First-principles data

[r²SCAN+rVV10] C13H14N2O4 [P21, No. 4]: formation energy = -0.29 eV/atom